DFT results

Sr3PbO4 [Pm-3m]
functional: r2SCAN+rVV10
harmonic mean of the directional hole effective masses: 0.181 m_0

W4Se5Te3 [Cm], +1.2% uniaxial strain along [010]
functional: r2SCAN+D3(BJ)
volume: 22.7 Å3/atom

Zn2In3MnS8 [R-3m, no. 166]
functional: DFT-r2SCAN
formation energy per atom: -0.83 eV atom⁻¹

Zr2Ta2NbCo [C2/m], -1% uniaxial strain along [001]
functional: DFT-r2SCAN
distance from Zr to its farthest first-shell neighbor: 3.390 angstrom
⟨ε⊥⟩: 0.324 %

V10Os [C2/m, no. 12]
functional: DFT-HSE06
volume: 13.0 Å3/atom

HfNiGe [P-62m]
functional: DFT-PBEsol
volume: 14.9 Å3/atom

La2Ni2SnSiAs2 [P4mm, no. 99], -0.5% biaxial strain in the (001) plane
functional: r2SCAN+SOC
density of states within about 0.2 eV of the Fermi energy: 0.561 states/eV per atom

C2N2Se [Cmce, no. 64]
functional: r2SCAN+D3(BJ)
formation energy per atom: 0.67 eV atom⁻¹

Ag2Ir5 [I4/mmm, no. 139]
functional: PET-OMat-S (machine-learned potential)
formation energy per atom: 0.12 eV atom⁻¹

WTiIr2O8 [Cmm2, no. 35], +1% biaxial strain in the (100) plane, other dimensions held
functional: DFT (LDA)
calculated band gap: 0.42 eV

NbRh8 [I4/mmm]
functional: PET-OMat-S (machine-learned potential)
volume: 14.4 Å3/atom

TiMnFePt [Pmmm, no. 47]
functional: AM05
density of states within about 0.2 eV of the Fermi energy: 0.794 states/eV per atom
Fermi-surface average of vF: 2.610 10⁵ m/s
spin polarisation in the vicinity of the Fermi level: -25.73 %
largest atomic spin magnetic moment: 2.927 μB

As4PbS8 [F-43m, no. 216], at 4.5 GPa
functional: DFT-r2SCAN
589 nm reflectivity: 37.03 %
refractive index at 589 nm: 4.044
optical extinction coefficient at a wavelength of 589 nm: 0.496
refractive index at 193 nm: 1.352
optical extinction coefficient at a wavelength of 193 nm: 2.376

MnRh4CuGa2 [P4/mmm]
functional: rMS-RPBEl
density of states within about 0.2 eV of the Fermi energy: 0.757 states/eV per atom
spin polarisation in the vicinity of the Fermi level: 46.15 %
largest atomic spin magnetic moment: 3.607 μB

Ba2LaCoO6 [Fm-3m, no. 225], +2% biaxial strain in the (001) plane
functional: AM05
net spin moment: 0.20 μ_B/atom

Fe4Co4SiGe3 [Pm, no. 6]
functional: DFT-PBEsol
net spin moment: 0.82 μ_B/atom

Ba4Bi2Se [I4/mmm, no. 139]
functional: DFT-PBEsol
remark: doubtful: the gap is so narrow that the bands may be inverted
harmonic mean of the directional hole effective masses: 0.355 m_0

SrCdS2O8 [R-3]
functional: DFT-r2SCAN
calculated minimum direct band gap: 5.423 eV

Sb2S2Te [I4/mmm, no. 139]
functional: r2SCAN+D4
density of states within about 0.2 eV of the Fermi energy: 0.263 states/eV per atom

UNi2Ge2 [I4/mmm, no. 139], +1% biaxial strain in the (100) plane
functional: DFT-PBEsol
net spin moment: 0.00 μ_B/atom

CsKGe2Bi2 [P3m1]
functional: DFT-PBEsol
polycrystalline shear modulus in the Voigt-Reuss-Hill approximation: 14.12 GPa
Young's modulus (Voigt–Reuss–Hill average): 35.61 GPa
single-crystal elastic constant C11: 47.38 GPa
single-crystal elastic constant C12: 19.42 GPa
single-crystal elastic constant C13: 13.35 GPa
single-crystal elastic constant C33: 38.80 GPa

CeNi2P2 [I4/mmm, no. 139], +1.6% biaxial strain in the (100) plane
functional: r2SCAN-L
remark: doubtful: the average over energy may be far from the value at the Fermi level itself, and can even change the other way
density of states within about 0.2 eV of the Fermi energy: 1.238 states/eV per atom

Y6CP2S3 [C2/m, no. 12]
functional: DFT-PBEsol
calculated band gap: 0.00 eV

Ca2MnCl6 [R-3, no. 148]
functional: PBEsol+DMFT
highest long-lived on-site d-electron moment in the paramagnetic (PM) phase: 4.875 μB
maximum short-time (τ = 0) d-shell moment: 4.887 μB